Simulation summary

Pm-3n V3Si(100) on P42/mnm NiF2(100) by r2SCAN+rVV10 with HSE06 band edges (remark: this method failed a lab check: a barrier's change between two metals on one substrate) → n-type SBH 2.11 eV, p-type SBH 3.88 eV
CuZn(110) on TiO2(110) (brookite structure) by r2SCAN+rVV10 (remark: this method failed a lab check: a work of adhesion's change between two substrates) → ideal work of separation (W_sep) 0.53 J m-2, adhesion energy Wad (capped at twice the metal's surface energy) 0.53 J m-2, wetting angle 132 °
cubic HfN(100)/cubic CdSe(110) stack by r2SCAN+rVV10 (remark: this method failed a lab check: work of separation) → separation work 1.23 J m-2
tetragonal ZnGeP2(110)/cubic AlP(110) interface by r2SCAN+rVV10 with dielectric-dependent hybrid r2SCAN band edges (remark: not checked against measurements) → barrier height for holes going from the film to the substrate 0.83 eV, barrier height for electrons going from the substrate to the film 0.16 eV
Hg3AsSe4I homobilayer by r2SCAN+rVV10 → interfacial work of separation 0.307 J m-2, interfacial shear stiffness 24.8 GPa/nm, interlayer distance between facing atomic planes 1.631 angstrom
BeTe(110) covered by Ti2Ga by r2SCAN with HSE06 band edges (remark: this method failed its lab check) → n-type SBH 1.29 eV, p-type SBH 1.12 eV
Bi_Si substitutional impurity at the Ti5Si3(0001)∥Si(111) interface, 1.95×10¹⁴ cm⁻² by r2SCAN (remark: a nearly equal site gives another shift; the contact is strongly strained; an idealized interface; this method failed its lab check) → energy for Si-site substitution in the Ti5Si3 interior with respect to the main interfacial site 1.07 eV
tetragonal InGaP2(001) [zincblende (100)]/hexagonal ZnS(10-10) [4H polytype] stack by r2SCAN+rVV10 → separation work 0.66 J m-2, minimum interfacial distance 2.34 angstrom, interfacial dipole -0.48 eV
Ge(110) covered by Nb by r2SCAN → specific interface energy γi 0.39 J m-2
trigonal Ag2BaS2(0001)/orthorhombic CsO(010) interface by r2SCAN+rVV10 with HSE06 band edges → barrier height for holes going from the film to the substrate -1.36 eV, barrier height for electrons going from the substrate to the film -2.60 eV
cubic Fe(100)/tetragonal InGaSb2(001) [zincblende (100)] stack by r2SCAN+rVV10 (remark: this method failed a lab check: work of separation) → separation work 1.99 J m-2
cubic PtSn2(111)/hexagonal Mg(0001) stack by r2SCAN+rVV10 → separation work 1.14 J m-2, minimum interfacial distance 2.78 angstrom, work function difference (film minus the substrate) 0.45 eV
cubic Ir(100)/orthorhombic ZrGe2(010) stack by r2SCAN+rVV10 → separation work 5.56 J m-2, minimum interfacial distance 2.51 angstrom, work function difference (film minus the substrate) 1.42 eV
Pt in place of Ni at the interface of NiSi2(001) on Si(001), 0.84×10¹⁴ per cm² by r2SCAN (remark: an idealized interface; this method failed its lab check) → interface segregation energy with respect to a bulk-like site in NiSi2 -0.11 eV, ΔΦBn (doped − undoped) -0.03 eV
c-BN(110) covered by Ti2Pd3 by r2SCAN with HSE06 band edges (remark: this method failed its lab check) → n-type SBH 3.20 eV, p-type SBH 2.58 eV
cubic TiPtSn(110)/cubic Cu3NbS4(110) interface by r2SCAN+rVV10 with HSE06 band edges → barrier height for holes going from the film to the substrate 1.04 eV, barrier height for electrons going from the substrate to the film -0.34 eV
GaN(10-10) covered by ScZn by r2SCAN with HSE06 band edges (remark: this method failed its lab check) → n-type SBH 0.73 eV, p-type SBH 2.43 eV
Cmce Ga(111) on Fm-3m GeTe(110) by r2SCAN+rVV10 → minimum interfacial distance 2.66 angstrom, interfacial dipole -0.21 eV
hexagonal InN(10-10)/orthorhombic GeS(100) interface by r2SCAN+rVV10 with HSE06 band edges → barrier height for holes going from the film to the substrate -0.92 eV, barrier height for electrons going from the substrate to the film -1.92 eV
perovskite YScO3(110)/tetragonal TiAl(101) stack by r2SCAN+rVV10 (remark: this method missed its lab check) → film's out-of-plane static permittivity 24.1
CuTe on 3C-SiC(110) by r2SCAN with HSE06 band edges (remark: this method failed its lab check) → n-type SBH 0.33 eV, p-type SBH 1.89 eV
rock-salt MgO(100)/tetragonal WSi2(001) stack by r2SCAN+rVV10 (remark: this method missed its lab check) → static dielectric constant κ of the film's parent bulk crystal perpendicular to the interface 9.38, optical dielectric constant of the film's bulk crystal along the film normal 3.01
Si(111) covered by Nb5Si3, with segregated Ca by r2SCAN with HSE06 band edges (remark: this method failed its lab check) → n-type SBH 0.18 eV, p-type SBH 0.94 eV
monolayer MoxW1−xSe2 (x = 0.75) stacked on monolayer ZrSSe by r2SCAN+rVV10 with HSE06 band edges (remark: this method failed a lab check: barrier for holes) → barrier height for holes going from the bottom layer to the top layer -0.737 eV